Er₆PtCl₁₀ (space group P1̄, no. 2) by r2SCAN+rVV10 -> E_form -2.27 eV atom⁻¹
MgPtZn2 (space group I4/mmm) by r²SCAN -> E_form -0.54 eV atom⁻¹